Simulation summary

PBE0-D3(BJ)//ωB97X-D3(BJ) predicts that the gas-phase ion-pair formation e⁻ + VO(OiPr) → VO⁻ + OiPr⁺ (rearranged) + e⁻ (remark: not checked against measurements) has a thermochemical threshold energy at 0 K of 8.52 eV. PBE0-D3(BJ)//ωB97X-D3(BJ) gives the gas-phase dissociative ionization e⁻ + Re(O)Me → ReMe⁺ + O + 2 e⁻ (remark: not checked against measurements; includes a large, rough spin-orbit shift) a thermochemical threshold energy at 0 K of 13.33 eV. ωB97M-V//ωB97X-D3(BJ) gives ion-pair production in the gas phase (e + BClBr → BBr⁺ + Cl⁻ + e) (remark: not checked against measurements) a thermochemical threshold energy at 0 K of 9.59 eV. PBE0-D3(BJ)//ωB97X-D3(BJ) gives the reaction CHF=CF(g) + e⁻ → C₂HF(g) + F⁺(g) + 2e⁻ (parent molecule: 1,2-difluorovinyl radical) (remark: not checked against measurements) a thermochemical threshold energy at 0 K of 20.00 eV.